Simulation summary

At the r2SCAN+rVV10 level, the tetragonal CuGaS₂(110)/monoclinic ScTaO₄(110) interface shows a work of separation (WoS) of 1.01 J/m^2, a shortest nearest-neighbor distance across the interface of 1.90 Å and an interfacial dipole shift of 0.96 eV.

At the r2SCAN+rVV10 level, the monoclinic LuNbO₄(010)/hexagonal CdSe(112̄0) interface shows a work of separation (WoS) of 0.52 J/m^2, a shortest nearest-neighbor distance across the interface of 2.38 Å and an interfacial dipole shift of -0.02 eV.

According to r2SCAN+rVV10, the cubic KCl(110)/orthorhombic ZrGeTe₄(010) interface has a work of separation (WoS) of 0.16 J/m^2, a shortest nearest-neighbor distance across the interface of 3.18 Å and an interfacial dipole shift of -0.37 eV.

At the r2SCAN+rVV10 level, the tetragonal ZnSnP₂(100)/tetragonal BaWO₄(001) interface shows a work of separation (WoS) of 0.36 J/m^2, a shortest nearest-neighbor distance across the interface of 3.08 Å and an interfacial dipole shift of -0.01 eV.

At the r2SCAN+rVV10 level, the hexagonal Ti(101̄0)/monoclinic YTaO₄(010) interface (remark: this method failed a lab check: work of separation) shows a work of separation (WoS) of 2.16 J/m^2.

At the r2SCAN+rVV10 level, the SiC(110) (F4̄3m)/tetragonal PdS(001) interface shows a work of separation (WoS) of 1.76 J/m^2, a shortest nearest-neighbor distance across the interface of 2.08 Å and an interfacial dipole shift of 0.21 eV.

At the r2SCAN+rVV10 level, CoAl(110) bonded to B-terminated HfB₂(0001) (aluminium diboride structure) shows an interfacial cleavage energy of 4.53 J/m^2, a work of adhesion (capped at twice the metal surface energy) of 4.53 J/m^2, a wetting angle θ of 46 deg and an interfacial separation of 1.86 Å.

At the r2SCAN+rVV10 level, Ga(010) bonded to Y₂O₃(110) (bixbyite structure) (remark: this method failed a lab check: a work of adhesion's change between two substrates) shows an interfacial cleavage energy of 1.00 J/m^2, a work of adhesion (capped at twice the metal surface energy) of 1.00 J/m^2 and a wetting angle θ of 104 deg.